Simulation summary

| Crystal | Symmetry | System | Theory | Remark | Mean electron effective mass [electron masses] | observed |
|---|---|---|---|---|---|---|
| cubic PbCsBr<sub>3</sub> | Pm-3m | - | LAK | - | 0.26 | - |
| Yb2SO | P4/mmm | - | PBE | - | 0.35 | - |
| Cd<sub>2</sub>Mg<sub>2</sub>Te<sub>3</sub>Se | C2 | -0.5% biaxial strain in the (001) plane | PW91 | - | 0.14 | - |
| wolframite-type ScTaO4 | P2/c | +1.5% uniaxial strain along [001] | PBE | doubtful | 2.01 | - |
| tin oxide SnO<sub>2</sub> | P6<sub>2</sub>22 | - | LDA | - | 0.34 | SnO2 (P42/mnm): electron mass 0.3 m_e (density-of-states) |
| ordered LiCl<sub>0.8</sub>Br<sub>0.2</sub> | I4/mmm | - | PW91 | - | 0.45 | - |
| monoclinic InGaO3 | C2/m | at 2.5 GPa | PBE | - | 0.21 | - |
| AlPO<sub>4</sub> | I-4 | +1.2% uniaxial strain along [110] | AM05 | - | 1.35 | - |
| lanthanum copper hafnium oxide LaCuHf<sub>2</sub>O<sub>6</sub> | P4/mmm | on the lattice of LaCuTi2O6 | PBEsol | - | 0.42 | - |
| SrBaF<sub>2</sub>Cl<sub>2</sub> | R-3m | - | vdW-DF-C09 | - | 0.89 | - |
| TaK<sub>2</sub>SbO<sub>6</sub> | P4/mmm | at 4 GPa | PBEsol | - | 0.25 | - |
| hexagonal La<sub>2</sub>O<sub>3</sub> | - | - | LDA | doubtful | 1.41 | - |
| AlGe<sub>2</sub>TaO<sub>6</sub> | Fm-3m | - | vdW-DF-C09 | - | 0.27 | - |
| yttrium scandium aluminum nitride YScAl<sub>2</sub>N<sub>4</sub> | P2/m | - | revPBE | - | 0.34 | - |
| SnSSe | - | isolated sheet | PBEsol+SOC | - | 0.34 | - |
| monoclinic AgSbS<sub>2</sub> | C2/c | +1.5% uniaxial strain along [001] | r2SCAN | - | 0.63 | - |